First-principles data

Compound, Space group, System, Theory, Density of states within about 0.2 eV of the Fermi level [states/eV per atom]
SnWTe4, P-6m2, -1.5% biaxial strain in the (0001) plane, LDA, 0.406